r2SCAN+rVV10 gives monoclinic GaSrBaGeN (No. 11) a stiffness matrix element C46 of -0.6 GPa. r2SCAN predicts that orthorhombic Zr4ZnO2 (zirconium zinc oxide) (No. 63) has an absorption cross section per particle volume (C_abs/V) for a small sphere immersed in water, 400 to 700 nm of 15 μm²/μm³ and an absorption cross section per particle volume (C_abs/V) for a small sphere immersed in water, 700 to 1350 nm of 5.6 μm²/μm³. r2SCAN+U gives tetragonal Fr2NiF5 (francium nickel fluoride) (No. 123) an average spin moment ms per Ni site including the moments it induces of 1 Bohr magnetons. r2SCAN gives monoclinic intermetallic PdAgAu (No. 12) a R at λ = 450 nm of 54 %, a R at λ = 550 nm of 60 %, a R at λ = 633 nm of 62 % and a R at λ = 650 nm of 62 %. r2SCAN gives monoclinic intermetallic Li4Hg4In3 (No. 10) a Li–Hg nearest-neighbor distance of 2.79 Å and a Hg–In nearest-neighbor distance of 2.95 Å. r2SCAN+rVV10 gives monoclinic PuRb3Sb2Te6 (No. 12) a net magnetic moment μ of 0.00 μB/atom. r2SCAN gives Ca2Pt7GaAs3 (I-4m2) an enthalpy of formation of -0.77 eV/atom. r2SCAN+U shifted to the HSE06 gap gives Na6CoF8 (Fm-3m) a refractive index in the long-wavelength limit of 1.35, an ion-clamped dielectric constant of 1.83, an index of refraction n for 589 nm light of 1.36, an Abbe number (νd) of 87, a photon energy at which the direct absorption coefficient reaches 1 μm⁻¹ of 7.76 eV and a computed offset of the absorption onset above the band gap of 2.63 eV. r2SCAN predicts that monoclinic intermetallic Ca3Mg2Al4 (No. 12) has an optical dielectric constant (real part, 633 nm) of -8.9 and an imaginary part of the dielectric function at 633 nm of 21. r2SCAN predicts that VNi3Pt6 (P21/m) has an EFG tensor eigenvalue Vzz for V of -1.17 ×10²¹ V/m², a quadrupole asymmetry parameter for vanadium of 0.28, a V quadrupolar coupling magnitude of 1.46 MHz and a highest pure quadrupole resonance frequency of vanadium of 0.311 MHz. r2SCAN predicts that tetragonal Hf2TiTaN (hafnium titanium tantalum nitride) (No. 123) has a D(EF) of 0.56 per eV per atom. r2SCAN predicts that Sr2Cu4Ga3Sn (P-4m2) has an optical dielectric constant (real part, 633 nm) of -15 and an imaginary part of the dielectric function at 633 nm of 15.